- SiGe [P3m1]: MACE-MPA-0 (machine-learned potential) volume per atom 21.8 A^3/atom